Relaxed structures from a DFT study of N on Si's site at the Si core of the basal 90° Shockley partial in SiC (P63mc)

They can include metastable forms and reference structures, such as a clean host or a free molecule. Learned potentials proposed many of the starting structures, and made any amorphous part.

The defect in the dipole's cell (C448NSi447, charge +1), relaxed in r2SCAN:
896
Lattice="19.5527 -20.1928 -1.5565 17.7566 20.1928 1.5522 0 0 12.3107" pbc="T T T"
Si 8.975 -2.388 -0.186
C 8.89 -5.507 -0.064
C 17.573 -17.965 -0.013
Si 19.367 -17.341 -0.009
C 19.452 -15.448 -0.01
Si 15.936 -14.796 -0.011
Si 21.242 -14.822 -0.011
C 15.967 -12.906 -0.011
C 21.282 -12.918 -0.013
Si 14.203 -12.277 -0.012
Si 19.512 -12.286 -0.012
Si 24.852 -12.308 -0.02
C 14.204 -10.404 -0.013
C 19.521 -10.392 -0.012
C 24.865 -10.394 -0.014
Si 12.429 -9.793 -0.014
Si 17.743 -9.764 -0.011
Si 23.084 -9.753 -0.012
Si 28.433 -9.761 -0.015
C 12.412 -7.919 -0.019
C 17.723 -7.871 -0.011
C 23.078 -7.839 -0.009
C 28.442 -7.83 -0.008
Si 8.883 -7.356 -0.036
Si 14.172 -7.283 -0.013
Si 19.491 -7.238 -0.009
Si 24.859 -7.197 -0.008
Si 30.235 -7.206 -0.015
C 14.131 -5.406 -0.009
C 19.439 -5.347 -0.008
C 24.833 -5.281 0
C 30.26 -5.285 -0.018
Si 10.645 -4.889 -0.02
Si 5.409 -4.814 -0.022
Si 15.875 -4.748 -0.007
Si 21.202 -4.702 -0.008
Si 32.082 -4.69 -0.01
Si 26.621 -4.626 0.036
C 10.654 -3.058 -0.01
C 5.49 -2.928 -0.019
C 15.776 -2.857 -0.001
C 21.089 -2.806 -0.011
C 32.159 -2.782 -0.015
Si 13.99 -2.254 0.002
Si 3.79 -2.239 0.011
Si 19.266 -2.197 -0.006
Si 30.373 -2.11 -0.026
C 13.788 -0.367 0.026
C 19.062 -0.311 -0.004
C 36.007 -0.304 -0.005
C 26.572 -2.688 0.104
Si 24.681 -2.078 0.059
C 4.053 -0.346 0.071
C 24.339 -0.132 0.135
Si 5.932 0.243 0.122
Si 11.992 0.228 0.07
Si 27.132 0.539 0.378
Si 9.406 0.204 1.201
C 8.072 -3.03 1.362
N 25.069 0.57 1.374
C 8.967 2.095 1.412
C 20.228 -17.979 1.533
Si 22.038 -17.362 1.536
C 22.117 -15.464 1.529
C 16.801 -15.433 1.527
Si 18.582 -14.807 1.527
Si 23.919 -14.85 1.522
C 13.323 -12.885 1.528
C 18.621 -12.911 1.527
C 23.953 -12.937 1.521
Si 16.855 -12.28 1.526
Si 22.178 -12.293 1.525
C 11.547 -10.417 1.524
C 16.86 -10.397 1.526
C 22.191 -10.39 1.527
C 27.54 -10.407 1.523
Si 9.772 -9.811 1.523
Si 15.084 -9.777 1.526
Si 20.409 -9.759 1.528
Si 25.76 -9.754 1.525
C 9.765 -7.947 1.51
C 15.064 -7.894 1.525
C 20.393 -7.858 1.529
C 25.763 -7.828 1.53
Si 11.53 -7.327 1.525
Si 16.825 -7.256 1.528
Si 22.168 -7.222 1.53
Si 27.551 -7.191 1.536
C 6.257 -5.459 1.515
C 11.51 -5.466 1.528
C 16.774 -5.37 1.531
C 22.122 -5.324 1.531
C 27.559 -5.269 1.549
Si 8.03 -4.879 1.456
Si 13.243 -4.788 1.529
Si 18.528 -4.725 1.531
Si 23.895 -4.674 1.533
Si 29.385 -4.656 1.535
C 2.888 -2.872 1.541
C 13.169 -2.897 1.541
C 18.415 -2.831 1.533
C 23.779 -2.776 1.531
C 29.449 -2.751 1.537
Si 6.373 -2.359 1.526
Si 11.397 -2.312 1.526
Si 16.61 -2.216 1.54
Si 21.936 -2.174 1.532
Si 33.116 -2.174 1.528
C 21.686 -0.293 1.528
C 33.352 -0.281 1.502
Si 19.887 0.332 1.539
Si 35.158 0.336 1.525
Si 29.892 0.402 1.518
C 14.382 2.178 1.549
C 19.722 2.222 1.54
C 24.925 2.166 1.515
Si 5.181 2.797 1.544
Si 10.752 2.757 1.515
Si 16.152 2.822 1.544
Si 21.456 2.877 1.538
Si 31.852 2.892 1.544
C 5.247 4.699 1.535
C 10.687 4.66 1.53
C 16.067 4.712 1.541
C 21.392 4.752 1.543
C 31.913 4.776 1.543
Si 7.055 5.308 1.508
Si 12.468 5.316 1.539
Si 17.835 5.357 1.541
Si 23.145 5.39 1.548
C 7.077 7.232 1.527
C 12.443 7.227 1.54
C 17.797 7.251 1.542
C 23.12 7.269 1.545
C 28.417 7.305 1.543
Si 10.654 7.854 1.537
Si 16.011 7.87 1.542
Si 21.341 7.884 1.543
Si 26.647 7.909 1.548
C 10.658 9.773 1.542
C 16.007 9.765 1.543
C 21.33 9.76 1.541
C 26.642 9.768 1.538
Si 14.229 10.402 1.544
Si 19.558 10.395 1.543
Si 24.867 10.379 1.539
C 24.866 12.246 1.534
C 14.251 12.309 1.547
C 19.573 12.285 1.544
Si 16.041 12.929 1.547
Si 21.348 12.897 1.541
C 16.095 14.824 1.549
C 21.39 14.779 1.543
Si 17.892 15.449 1.549
Si 27.657 -2.109 1.612
C 11.157 -0.422 1.592
C 1.342 -0.317 1.551
C 16.396 -0.33 1.557
Si 3.151 0.302 1.568
Si 14.571 0.285 1.582
C 3.351 2.195 1.551
C 30.066 2.286 1.561
Si 26.656 2.948 1.625
C 26.645 4.804 1.573
Si 28.416 5.439 1.55
C 18.003 17.346 1.556
Si 16.255 17.994 1.553
C 28.049 -0.232 1.74
C 6.745 -0.523 1.758
C 8.278 -0.528 2.471
C 24.485 -0.143 2.82
Si 8.809 -2.359 2.905
Si 8.883 -7.343 3.044
C 8.879 -5.483 3.019
Si 10.619 -4.833 3.049
Si 24.72 -2.087 2.992
C 30.789 -0.251 3.003
Si 22.562 0.378 3.01
Si 32.548 0.36 3.046
Si 7.941 2.719 2.971
C 7.953 4.643 3.026
C 17.568 -17.964 3.065
Si 19.363 -17.34 3.069
C 19.449 -15.447 3.067
Si 15.948 -14.781 3.067
Si 21.239 -14.821 3.066
C 15.975 -12.897 3.067
C 21.281 -12.918 3.065
Si 14.208 -12.277 3.068
Si 19.51 -12.286 3.066
Si 24.854 -12.31 3.058
C 14.206 -10.405 3.066
C 19.521 -10.392 3.067
C 24.867 -10.396 3.064
Si 12.431 -9.797 3.063
Si 17.742 -9.765 3.067
Si 23.085 -9.753 3.066
Si 28.433 -9.761 3.065
C 12.418 -7.929 3.058
C 17.721 -7.872 3.068
C 23.078 -7.84 3.068
C 28.442 -7.83 3.075
Si 14.174 -7.284 3.063
Si 19.49 -7.239 3.068
Si 24.859 -7.198 3.068
Si 30.235 -7.207 3.076
C 14.135 -5.407 3.064
C 19.438 -5.348 3.07
C 24.836 -5.284 3.066
C 30.262 -5.287 3.085
Si 5.41 -4.82 3.064
Si 15.875 -4.746 3.07
Si 21.2 -4.703 3.069
Si 32.088 -4.698 3.076
Si 26.625 -4.627 3.077
C 5.496 -2.942 3.072
C 10.576 -2.938 3.056
C 15.773 -2.853 3.078
C 21.083 -2.81 3.068
C 32.178 -2.801 3.079
C 26.582 -2.693 3.077
Si 3.785 -2.249 3.08
Si 13.981 -2.248 3.085
Si 19.263 -2.198 3.073
Si 30.41 -2.117 3.073
C 3.971 -0.35 3.11
C 13.703 -0.366 3.14
C 19.049 -0.314 3.071
C 35.995 -0.302 3.076
Si 5.766 0.24 3.146
Si 0.501 0.321 3.094
Si 17.247 0.312 3.085
C 6.067 2.131 3.067
C 11.662 2.119 3.086
C 17.07 2.205 3.081
C 22.344 2.249 3.072
C 32.7 2.253 3.076
Si 13.452 2.782 3.089
Si 18.82 2.846 3.077
Si 24.073 2.864 3.084
Si 34.48 2.87 3.076
Si 29.277 3 3.101
C 13.377 4.681 3.08
C 18.739 4.731 3.079
C 24.043 4.749 3.073
C 29.296 4.846 3.085
Si 9.758 5.279 3.065
Si 15.155 5.336 3.081
Si 20.496 5.376 3.08
Si 25.78 5.429 3.107
Si 31.068 5.436 3.082
C 9.757 7.209 3.075
C 15.122 7.239 3.081
C 20.462 7.261 3.08
C 25.768 7.295 3.089
Si 7.977 7.863 3.07
Si 13.332 7.86 3.081
Si 18.681 7.879 3.08
Si 23.994 7.897 3.081
Si 29.307 7.913 3.081
C 13.332 9.768 3.083
C 18.672 9.764 3.081
C 23.984 9.762 3.078
Si 11.553 10.419 3.082
Si 16.898 10.399 3.082
Si 22.212 10.387 3.08
C 11.568 12.344 3.086
C 16.919 12.297 3.084
C 22.218 12.266 3.079
Si 18.7 12.917 3.084
Si 23.991 12.866 3.073
Si 13.367 12.951 3.085
C 18.754 14.807 3.087
C 13.411 14.853 3.086
Si 20.539 15.426 3.084
Si 15.223 15.467 3.088
C 15.325 17.366 3.089
Si 18.911 17.979 3.095
Si 11.822 0.219 3.187
C 27.529 2.372 3.163
Si 27.87 0.567 3.463
Si 8.34 0.213 4.293
C 8.058 -3.009 4.495
Si 25.153 0.41 4.545
Si 29.965 0.538 4.476
C 8.795 2.081 4.503
C 20.226 -17.978 4.607
Si 22.035 -17.358 4.61
C 22.116 -15.462 4.603
C 16.801 -15.434 4.606
Si 18.582 -14.808 4.607
Si 23.918 -14.848 4.597
C 13.321 -12.891 4.607
C 18.622 -12.911 4.606
C 23.952 -12.935 4.597
Si 16.856 -12.28 4.607
Si 22.178 -12.293 4.603
C 11.549 -10.413 4.603
C 16.86 -10.396 4.607
C 22.191 -10.39 4.605
C 27.538 -10.407 4.6
Si 9.772 -9.811 4.597
Si 15.084 -9.774 4.605
Si 20.41 -9.756 4.606
Si 25.76 -9.752 4.604
C 9.766 -7.949 4.583
C 15.063 -7.891 4.604
C 20.397 -7.853 4.607
C 25.761 -7.825 4.608
Si 11.529 -7.325 4.589
Si 16.825 -7.255 4.606
Si 22.174 -7.214 4.607
Si 27.545 -7.179 4.614
C 6.258 -5.465 4.597
C 11.509 -5.46 4.582
C 16.774 -5.369 4.609
C 22.135 -5.309 4.606
C 27.535 -5.242 4.628
Si 8.021 -4.87 4.556
Si 13.249 -4.799 4.603
Si 18.528 -4.724 4.61
Si 23.912 -4.648 4.593
Si 29.34 -4.608 4.611
C 2.89 -2.866 4.621
C 13.184 -2.919 4.613
C 18.416 -2.831 4.613
C 23.83 -2.717 4.567
C 29.336 -2.632 4.608
Si 11.416 -2.365 4.626
Si 6.377 -2.3 4.609
Si 16.613 -2.216 4.617
Si 21.959 -2.162 4.591
Si 33.125 -2.175 4.61
C 1.357 -0.317 4.641
C 16.41 -0.331 4.624
C 21.722 -0.284 4.558
C 33.344 -0.282 4.603
Si 14.597 0.287 4.641
Si 19.901 0.333 4.592
Si 35.152 0.338 4.616
C 3.365 2.189 4.635
C 14.399 2.18 4.623
C 19.72 2.221 4.613
C 24.965 2.287 4.627
C 30.138 2.386 4.625
Si 10.683 2.684 4.599
Si 5.2 2.782 4.628
Si 16.16 2.825 4.62
Si 21.457 2.867 4.614
Si 31.89 2.936 4.62
C 10.654 4.62 4.61
C 5.254 4.689 4.615
C 16.072 4.714 4.619
C 21.394 4.748 4.615
C 31.937 4.807 4.619
Si 7.062 5.295 4.588
Si 12.451 5.295 4.616
Si 17.838 5.358 4.619
Si 23.144 5.394 4.614
Si 28.426 5.448 4.634
C 7.079 7.224 4.604
C 12.435 7.216 4.618
C 17.799 7.251 4.619
C 23.119 7.272 4.614
C 28.425 7.312 4.624
Si 10.652 7.854 4.614
Si 16.013 7.871 4.619
Si 21.341 7.885 4.618
Si 26.65 7.909 4.625
C 10.657 9.774 4.619
C 16.007 9.765 4.62
C 21.33 9.761 4.618
C 26.642 9.768 4.614
Si 14.23 10.404 4.621
Si 19.558 10.394 4.62
Si 24.868 10.381 4.615
C 14.251 12.312 4.623
C 19.572 12.284 4.622
C 24.867 12.25 4.611
Si 16.041 12.93 4.623
Si 21.347 12.896 4.619
C 16.095 14.825 4.626
C 21.389 14.777 4.621
Si 17.892 15.451 4.626
C 18.002 17.349 4.632
Si 16.251 17.994 4.63
Si 27.389 -2.071 4.676
C 6.594 -0.403 4.688
Si 3.178 0.298 4.667
Si 26.672 2.979 4.684
C 26.663 4.832 4.651
C 11.028 -0.535 4.836
C 26.898 -0.239 4.805
C 9.485 -0.556 5.512
Si 8.975 -2.388 5.97
C 17.574 -17.965 6.143
Si 19.368 -17.341 6.147
C 19.452 -15.448 6.146
Si 15.938 -14.794 6.145
Si 21.242 -14.822 6.144
C 15.969 -12.904 6.145
C 21.282 -12.918 6.143
Si 14.206 -12.274 6.144
Si 19.512 -12.285 6.144
Si 24.852 -12.307 6.136
C 14.204 -10.402 6.143
C 19.521 -10.392 6.144
C 24.865 -10.393 6.142
Si 12.429 -9.791 6.142
Si 17.743 -9.763 6.144
Si 23.084 -9.751 6.143
Si 28.433 -9.76 6.14
C 12.412 -7.918 6.136
C 17.723 -7.87 6.145
C 23.077 -7.836 6.146
C 28.441 -7.829 6.148
Si 8.883 -7.356 6.12
Si 14.172 -7.283 6.143
Si 19.492 -7.236 6.146
Si 24.857 -7.189 6.145
Si 30.235 -7.207 6.14
C 8.89 -5.507 6.092
C 14.132 -5.406 6.146
C 19.443 -5.344 6.147
C 24.829 -5.268 6.147
C 30.26 -5.288 6.137
Si 10.645 -4.889 6.136
Si 5.409 -4.814 6.134
Si 15.877 -4.748 6.149
Si 21.207 -4.698 6.145
Si 32.082 -4.691 6.145
C 10.654 -3.058 6.146
C 5.49 -2.927 6.136
C 21.1 -2.8 6.139
C 32.16 -2.783 6.14
Si 19.274 -2.195 6.147
Si 30.374 -2.11 6.13
C 19.073 -0.31 6.148
C 36.004 -0.303 6.149
C 24.243 -0.249 6.063
C 30.63 -0.217 6.083
Si 22.498 0.358 6.117
Si 32.491 0.372 6.127
C 11.69 2.121 6.142
C 22.347 2.249 6.145
Si 7.952 2.723 6.09
Si 24.064 2.935 6.148
C 7.957 4.646 6.125
Si 9.758 5.283 6.144
Si 7.977 7.864 6.147
Si 26.621 -4.615 6.188
C 15.778 -2.856 6.157
C 26.568 -2.679 6.249
Si 13.991 -2.255 6.159
Si 3.79 -2.239 6.166
Si 24.654 -2.102 6.156
C 13.79 -0.367 6.184
C 4.053 -0.346 6.226
Si 11.993 0.228 6.227
Si 0.496 0.323 6.167
Si 17.249 0.313 6.163
C 6.098 2.141 6.183
C 17.07 2.204 6.161
C 32.693 2.256 6.157
C 27.514 2.35 6.232
Si 13.465 2.794 6.153
Si 18.824 2.842 6.156
Si 29.269 2.947 6.179
Si 34.479 2.869 6.159
C 13.382 4.688 6.155
C 18.742 4.729 6.157
C 24.029 4.799 6.153
C 29.292 4.817 6.17
Si 15.159 5.339 6.156
Si 20.5 5.373 6.157
Si 25.782 5.443 6.181
Si 31.063 5.426 6.161
C 9.758 7.212 6.152
C 15.124 7.24 6.157
C 20.465 7.26 6.158
C 25.77 7.306 6.167
Si 13.333 7.859 6.156
Si 18.683 7.878 6.158
Si 23.994 7.897 6.158
Si 29.311 7.92 6.16
C 13.334 9.766 6.158
C 18.673 9.764 6.159
C 23.982 9.763 6.154
Si 11.555 10.414 6.159
Si 16.898 10.399 6.16
Si 22.211 10.387 6.157
C 11.574 12.333 6.164
C 16.919 12.298 6.162
C 22.217 12.266 6.157
Si 13.37 12.948 6.165
Si 18.7 12.918 6.161
Si 23.991 12.863 6.152
C 13.417 14.848 6.168
C 18.753 14.808 6.164
Si 20.54 15.429 6.163
Si 15.225 15.466 6.167
C 15.331 17.365 6.17
Si 18.912 17.98 6.175
Si 5.932 0.243 6.278
Si 27.168 0.535 6.535
Si 9.406 0.203 7.356
C 8.072 -3.03 7.517
Si 25.08 0.544 7.547
Si 8.03 -4.879 7.612
C 8.968 2.095 7.568
C 20.228 -17.979 7.689
Si 22.038 -17.361 7.692
C 22.117 -15.464 7.685
C 16.802 -15.432 7.684
Si 18.583 -14.806 7.683
Si 23.919 -14.849 7.677
C 13.324 -12.884 7.683
C 18.622 -12.91 7.683
C 23.952 -12.936 7.677
Si 16.856 -12.28 7.683
Si 22.178 -12.292 7.681
C 11.548 -10.413 7.682
C 16.86 -10.396 7.682
C 22.192 -10.389 7.682
C 27.538 -10.404 7.678
Si 9.772 -9.81 7.679
Si 15.084 -9.776 7.683
Si 20.409 -9.758 7.683
Si 25.759 -9.749 7.681
C 9.765 -7.946 7.666
C 15.065 -7.893 7.681
C 20.394 -7.856 7.685
C 25.76 -7.82 7.685
Si 11.53 -7.327 7.681
Si 16.826 -7.255 7.684
Si 22.169 -7.218 7.685
Si 27.549 -7.186 7.691
C 6.257 -5.459 7.67
C 11.51 -5.466 7.684
C 16.777 -5.369 7.687
C 22.124 -5.319 7.686
C 27.556 -5.262 7.705
Si 13.243 -4.788 7.684
Si 18.532 -4.722 7.687
Si 23.895 -4.663 7.688
Si 29.385 -4.656 7.69
C 2.888 -2.872 7.697
C 13.17 -2.897 7.696
C 18.424 -2.828 7.69
C 23.786 -2.764 7.688
C 29.453 -2.758 7.691
Si 6.373 -2.359 7.681
Si 11.397 -2.312 7.681
Si 16.616 -2.216 7.697
Si 21.947 -2.166 7.686
Si 33.116 -2.174 7.684
C 11.157 -0.422 7.747
C 1.341 -0.317 7.706
C 16.406 -0.33 7.714
C 21.71 -0.285 7.682
C 33.354 -0.281 7.657
Si 3.15 0.303 7.723
Si 14.576 0.285 7.738
Si 19.904 0.332 7.693
Si 35.158 0.337 7.68
Si 29.92 0.395 7.686
C 3.35 2.195 7.706
C 14.385 2.178 7.705
C 19.727 2.222 7.694
C 30.079 2.287 7.718
C 24.909 2.389 7.699
Si 5.18 2.797 7.699
Si 10.752 2.757 7.67
Si 16.155 2.822 7.7
Si 21.466 2.868 7.69
Si 31.856 2.895 7.701
C 5.247 4.699 7.691
C 10.687 4.66 7.686
C 16.069 4.712 7.697
C 21.397 4.749 7.697
C 26.665 4.844 7.729
C 31.918 4.779 7.699
Si 7.055 5.309 7.664
Si 12.468 5.316 7.694
Si 17.838 5.356 7.696
Si 23.144 5.405 7.7
Si 28.426 5.459 7.703
C 7.076 7.232 7.682
C 12.443 7.227 7.695
C 17.799 7.25 7.697
C 23.119 7.28 7.699
C 28.425 7.32 7.698
Si 10.654 7.854 7.693
Si 16.013 7.87 7.697
Si 21.341 7.887 7.697
Si 26.651 7.915 7.703
C 10.657 9.774 7.697
C 16.007 9.765 7.699
C 21.329 9.763 7.696
C 26.643 9.773 7.693
Si 14.229 10.402 7.699
Si 19.558 10.396 7.698
Si 24.866 10.378 7.694
C 24.865 12.246 7.689
C 14.251 12.309 7.702
C 19.572 12.286 7.699
Si 16.041 12.929 7.702
Si 21.348 12.897 7.697
C 16.095 14.824 7.705
C 21.39 14.779 7.698
Si 17.892 15.449 7.705
C 18.003 17.346 7.711
Si 16.254 17.994 7.708
Si 27.664 -2.094 7.768
Si 26.661 2.992 7.758
C 6.745 -0.524 7.913
C 28.146 -0.239 7.914
C 8.278 -0.528 8.626
Si 8.809 -2.359 9.06
Si 7.941 2.719 9.127
C 17.569 -17.964 9.222
Si 19.364 -17.34 9.225
C 19.449 -15.447 9.223
Si 15.946 -14.782 9.223
Si 21.24 -14.821 9.222
C 15.974 -12.898 9.223
C 21.281 -12.917 9.22
Si 14.206 -12.279 9.224
Si 19.51 -12.285 9.222
Si 24.854 -12.309 9.213
C 14.206 -10.407 9.223
C 19.521 -10.392 9.223
C 24.867 -10.394 9.219
Si 12.431 -9.797 9.22
Si 17.742 -9.764 9.222
Si 23.085 -9.751 9.221
Si 28.432 -9.759 9.22
C 12.419 -7.929 9.215
C 17.723 -7.871 9.223
C 23.078 -7.836 9.224
C 28.441 -7.828 9.23
Si 8.882 -7.343 9.2
Si 14.174 -7.284 9.218
Si 19.492 -7.237 9.224
Si 24.857 -7.19 9.226
Si 30.235 -7.206 9.232
C 8.879 -5.483 9.175
C 14.135 -5.407 9.219
C 19.442 -5.345 9.226
C 24.831 -5.269 9.23
C 30.262 -5.287 9.241
Si 5.41 -4.82 9.22
Si 10.618 -4.833 9.204
Si 15.876 -4.746 9.225
Si 21.206 -4.699 9.227
Si 32.088 -4.698 9.231
Si 26.624 -4.617 9.234
C 5.496 -2.942 9.228
C 10.576 -2.938 9.211
C 15.775 -2.853 9.232
C 21.096 -2.803 9.231
C 32.179 -2.801 9.236
C 26.575 -2.679 9.241
Si 3.785 -2.249 9.236
Si 13.982 -2.248 9.24
Si 19.273 -2.196 9.232
Si 24.692 -2.108 9.204
Si 30.412 -2.113 9.227
C 19.072 -0.311 9.235
C 35.996 -0.302 9.232
C 24.415 -0.228 9.171
C 30.813 -0.248 9.175
Si 0.502 0.322 9.249
Si 17.259 0.313 9.244
Si 22.562 0.369 9.205
Si 32.56 0.361 9.209
C 6.067 2.131 9.222
C 11.663 2.12 9.241
C 17.074 2.205 9.237
C 22.352 2.25 9.233
C 32.704 2.255 9.235
Si 13.453 2.782 9.244
Si 18.825 2.845 9.232
Si 24.063 2.937 9.241
Si 34.482 2.872 9.233
Si 29.275 2.999 9.25
C 7.953 4.643 9.181
C 13.377 4.681 9.235
C 18.743 4.73 9.235
C 29.297 4.848 9.239
Si 9.757 5.279 9.22
Si 15.156 5.335 9.236
Si 20.5 5.375 9.235
Si 31.069 5.436 9.237
C 9.757 7.21 9.23
C 15.122 7.239 9.236
C 20.465 7.261 9.236
C 25.77 7.307 9.246
Si 7.977 7.865 9.225
Si 13.332 7.861 9.236
Si 18.683 7.879 9.236
Si 23.993 7.899 9.241
Si 29.31 7.918 9.237
C 13.332 9.768 9.238
C 18.673 9.764 9.236
C 23.982 9.764 9.235
Si 11.553 10.419 9.237
Si 16.898 10.399 9.237
Si 22.211 10.388 9.235
C 11.568 12.344 9.241
C 16.919 12.297 9.24
C 22.217 12.267 9.235
Si 18.7 12.917 9.239
Si 23.99 12.866 9.228
Si 13.367 12.951 9.24
C 18.753 14.807 9.242
C 13.411 14.852 9.242
Si 20.539 15.426 9.24
Si 15.222 15.467 9.243
C 15.326 17.366 9.245
C 13.704 -0.366 9.294
C 3.971 -0.35 9.265
Si 5.765 0.24 9.301
Si 11.822 0.219 9.342
C 27.521 2.374 9.31
C 24.03 4.801 9.252
Si 25.781 5.445 9.26
Si 18.91 17.979 9.25
Si 27.866 0.567 9.621
Si 8.34 0.213 10.448
Si 29.967 0.536 10.632
C 9.766 -7.95 10.739
Si 11.528 -7.325 10.744
C 11.508 -5.46 10.737
Si 8.021 -4.87 10.711
C 8.058 -3.009 10.651
C 8.795 2.081 10.658
Si 7.062 5.295 10.743
C 20.227 -17.978 10.763
Si 22.035 -17.358 10.766
C 22.117 -15.462 10.759
C 16.8 -15.435 10.762
Si 18.582 -14.808 10.763
Si 23.918 -14.848 10.752
C 13.316 -12.897 10.763
C 18.621 -12.911 10.761
C 23.952 -12.935 10.752
Si 16.855 -12.28 10.762
Si 22.178 -12.292 10.758
C 11.548 -10.417 10.76
C 16.86 -10.397 10.762
C 22.192 -10.39 10.76
C 27.538 -10.407 10.755
Si 9.772 -9.812 10.754
Si 15.084 -9.775 10.76
Si 20.411 -9.756 10.761
Si 25.76 -9.751 10.758
C 15.064 -7.891 10.759
C 20.398 -7.852 10.762
C 25.761 -7.824 10.763
Si 16.825 -7.255 10.761
Si 22.175 -7.213 10.763
Si 27.545 -7.179 10.769
C 6.258 -5.465 10.752
C 16.774 -5.37 10.764
C 22.136 -5.307 10.766
C 27.535 -5.24 10.783
Si 13.249 -4.799 10.758
Si 18.528 -4.724 10.765
Si 23.913 -4.645 10.777
Si 29.339 -4.607 10.766
C 2.89 -2.866 10.776
C 13.184 -2.919 10.767
C 18.416 -2.831 10.767
C 23.832 -2.71 10.785
C 29.332 -2.627 10.765
Si 11.416 -2.365 10.781
Si 6.377 -2.3 10.764
Si 16.614 -2.217 10.771
Si 21.963 -2.163 10.769
Si 33.127 -2.175 10.766
Si 27.383 -2.076 10.839
C 6.594 -0.403 10.843
C 1.357 -0.317 10.797
C 16.412 -0.331 10.777
C 21.751 -0.282 10.762
C 33.353 -0.282 10.765
Si 3.179 0.298 10.822
Si 14.598 0.287 10.794
Si 19.913 0.334 10.769
Si 35.156 0.337 10.774
Si 25.118 0.422 10.771
C 3.365 2.189 10.79
C 14.399 2.18 10.777
C 19.722 2.221 10.772
C 24.951 2.296 10.77
C 30.129 2.385 10.781
Si 10.683 2.684 10.753
Si 5.201 2.783 10.783
Si 16.161 2.825 10.775
Si 21.457 2.869 10.769
Si 31.886 2.936 10.775
Si 26.657 2.98 10.823
C 10.654 4.62 10.765
C 5.254 4.689 10.771
C 16.072 4.714 10.773
C 21.394 4.749 10.776
C 26.66 4.83 10.805
C 31.934 4.806 10.775
Si 12.451 5.296 10.771
Si 17.838 5.358 10.773
Si 23.142 5.402 10.785
Si 28.423 5.446 10.785
C 7.079 7.224 10.76
C 12.435 7.216 10.773
C 17.799 7.251 10.774
C 23.118 7.277 10.783
C 28.424 7.31 10.779
Si 10.652 7.855 10.77
Si 16.013 7.871 10.774
Si 21.34 7.887 10.777
Si 26.65 7.91 10.782
C 10.657 9.774 10.774
C 16.007 9.765 10.776
C 21.329 9.762 10.774
C 26.642 9.768 10.772
Si 14.23 10.405 10.776
Si 19.557 10.395 10.776
Si 24.868 10.381 10.772
C 14.251 12.312 10.779
C 19.572 12.284 10.777
C 24.867 12.25 10.767
Si 16.041 12.93 10.779
Si 21.347 12.896 10.775
C 16.095 14.825 10.781
C 21.389 14.777 10.776
Si 17.892 15.451 10.782
C 18.002 17.349 10.788
Si 16.252 17.995 10.786
C 11.027 -0.535 10.991
C 26.865 -0.232 10.996
C 9.484 -0.556 11.667
C 30.623 -0.216 12.242
Si 7.952 2.723 12.245
Si 0.497 0.323 12.323
Si 17.242 0.312 12.319
Si 22.513 0.38 12.331
Si 32.491 0.371 12.284
C 6.098 2.141 12.339
C 11.689 2.121 12.296
C 17.068 2.204 12.316
C 22.336 2.256 12.311
C 32.69 2.255 12.312
Si 13.465 2.794 12.307
Si 18.821 2.843 12.312
Si 24.062 2.893 12.301
Si 29.257 2.934 12.335
Si 34.478 2.868 12.314
C 7.957 4.646 12.281
C 13.382 4.688 12.31
C 18.74 4.729 12.313
C 24.036 4.765 12.328
C 29.278 4.803 12.324
Si 9.758 5.283 12.299
Si 15.158 5.339 12.311
Si 20.496 5.375 12.313
Si 25.779 5.43 12.337
Si 31.056 5.418 12.316
C 9.758 7.212 12.307
C 15.123 7.24 12.312
C 20.462 7.26 12.314
C 25.768 7.295 12.324
Si 7.977 7.864 12.302
Si 13.333 7.859 12.311
Si 18.681 7.879 12.314
Si 23.994 7.897 12.319
Si 29.306 7.914 12.316
C 13.333 9.766 12.313
C 18.672 9.764 12.315
C 23.984 9.762 12.312
Si 11.555 10.414 12.314
Si 16.898 10.399 12.315
Si 22.211 10.387 12.313
C 11.574 12.334 12.319
C 16.919 12.298 12.317
C 22.218 12.266 12.312
Si 13.37 12.948 12.32
Si 18.7 12.918 12.317
Si 23.991 12.863 12.307
C 13.417 14.849 12.324
C 18.753 14.808 12.319
Si 20.54 15.429 12.318
Si 15.225 15.466 12.322
C 15.332 17.365 12.325
Si 18.913 17.98 12.33
C 27.476 2.318 12.39
